First-principles data

Crystal, System, Functional, Remark, Bond length Cl-B [Å], Bond length Cl-Si (to the surface) [Å], Height above the adsorbate-free surface's top heavy atom [Å]
bare 4H-polytype SiC(11-20), "Cl atom (in BCl2; bonded to B, and to Si of the surface) of reacted BCl3 (split into BCl2 (on C and Si) and Cl (on Si)), coverage 0.93 per nm²", r2SCAN+rVV10, other products may be lower, 1.84, 2.33, 1.8